crystal  case  theory  remark  average reaction energy per molecule [eV]  ΔE_rxn for re-adsorbing the most weakly bound molecule [eV]
a-HfO2 with a surface OH coverage of 6.7 per nm²  full inhibitor layer of trimethylamine (bound by NMe3 → NMe3*), 1.19 nm² cell, 1.7 molecules per nm²  r2SCAN+rVV10  this method missed its lab check on layers' densities and losses; one more molecule would fit; one patch of a glass that a learned potential made; this layer may not form  -0.97  -0.73
bare Ru(0001) surface  full inhibitor layer of aniline (bound by aniline → C6H6N* + ½ H2), 1.57 nm² cell, 1.9 molecules per nm²  r2SCAN+rVV10  this method missed its lab check on layers' densities and losses  -2.68  -2.39
a-SiO2 with a surface OH coverage of 4.1 per nm²  full inhibitor layer of chlorotrimethylsilane (bound by SiMe3Cl + H* → SiC3H9* + HCl), 1.45 nm² cell, 2.8 molecules per nm²  optB88-vdW//r2SCAN+rVV10  r2SCAN+rVV10 missed its lab check on layers' densities and losses; one patch of a glass that a learned potential made; the slab has a lower form; this layer may not form  -0.33  -0.08
bare Mo(110)  full inhibitor layer of benzaldehyde (bound by benzaldehyde → C7H5O* + ½ H2), 1.54 nm² cell, 2.0 molecules per nm²  rev-vdW-DF2//r2SCAN+rVV10  r2SCAN+rVV10 missed its lab check on layers' densities and losses  -3.56  -3.66
wurtzite-structure (B4) CoO(0001) with 5.7 bridging OH per nm², standing in for the native oxide of cobalt  full inhibitor layer of acetylacetone (enol) (bound by Hacac + OH* → C5H7O2* + H2O), 1.40 nm² cell, 2.8 molecules per nm²  HSE06-D3(BJ)//r2SCAN+rVV10  r2SCAN+rVV10 missed its lab check on layers' densities and losses  -0.81  -0.62
a-MoO3 with 4.1 OH/nm² (Mo native oxide model)  full inhibitor layer of butanal (bound by butanal → C4H8O*), 1.46 nm² cell, 4.8 molecules per nm²  r2SCAN+rVV10  this method missed its lab check on layers' densities and losses; one patch of a glass that a learned potential made; some protons have moved; this layer may not form  -0.66  -0.61
amorphous WO3 with an OH density of 4.1 nm⁻², as a model of native W oxide  full inhibitor layer of acetic acid (bound by AcOH + OH* → C2H3O2* + H2O), 1.46 nm² cell, 3.4 molecules per nm²  rev-vdW-DF2//r2SCAN+rVV10  r2SCAN+rVV10 missed its lab check on layers' densities and losses; another form might fill its gaps; one patch of a glass that a learned potential made  0.10  0.33
a-Al2O3 with a surface OH coverage of 7.2 per nm²  full inhibitor layer of pyrrole (bound by pyrrole + OH* → C4H4N* + H2O), 1.11 nm² cell, 2.7 molecules per nm²  rev-vdW-DF2//r2SCAN+rVV10  r2SCAN+rVV10 missed its lab check on layers' densities and losses; one patch of a glass that a learned potential made; sensitive to the site; the slab has a lower form; this layer may not form  0.21  0.24
silicon (100)-(2×1) surface in which every dimer carries one OH group and one hydrogen atom (OH always on the same side of the row)  full inhibitor layer of (dimethylamino)trimethylsilane (bound by SiMe3(NMe2) + H* → SiC3H9* + C2H7N), 1.18 nm² cell, 3.4 molecules per nm²  optB88-vdW//r2SCAN+rVV10  r2SCAN+rVV10 missed its lab check on layers' densities and losses  -0.97  -1.06
bare W(110) surface  full inhibitor layer of butylsilane (bound by SiH3(nBu) → SiC4H11* + ½ H2), 1.48 nm² cell, 4.7 molecules per nm²  r2SCAN+rVV10  this method missed its lab check on layers' densities and losses; a denser layer of further products may form  -2.98  -2.85
a-Si3N4 surface bearing 4.3 NH2 groups and 4.3 NH groups per nm²  full inhibitor layer of trimethoxy(phenyl)silane (bound by SiPh(OMe)3 + H* → SiC8H11O2* + CH4O), 1.16 nm² cell, 1.7 molecules per nm²  HSE06-D3(BJ)//r2SCAN+rVV10  r2SCAN+rVV10 missed its lab check on layers' densities and losses; one patch of a glass that a learned potential made; the slab has a lower form; this layer may not form  -0.65  -0.55
bare TiN(100)  full inhibitor layer of butanoic acid (bound by nPrCOOH → C4H7O2* + ½ H2), 1.78 nm² cell, 5.6 molecules per nm²  r2SCAN+rVV10  this method missed its lab check on layers' densities and losses; its electronic state is in doubt  -2.63  -2.23
bare Cu(111) surface  full inhibitor layer of butylphosphonic acid (bound by BuPO3H2 → PC4H10O3* + ½ H2), 1.48 nm² cell, 5.4 molecules per nm²  r2SCAN+rVV10  this method missed its lab check on layers' densities and losses  -1.73  -1.76
bare C54 TiSi2(001) surface  full inhibitor layer of ethanol (bound by EtOH → C2H5O* + H*), 1.57 nm² cell, 5.1 molecules per nm²  r2SCAN+rVV10  this method missed its lab check on layers' densities and losses; the slab has a lower form  -1.83  -1.07